With RPBE, we obtain for phosphorus at a Σ7 (321)[1̄11] symmetrical tilt grain boundary in face-centered cubic rhodium (areal solute density 1.23 atoms/nm²) (remark: the same calculation in r2SCAN missed its lab check) a segregation energy at the most favorable segregation site, referenced to the lowest-energy bulk Rh site (negative means segregation is favorable) of -1.65 eV.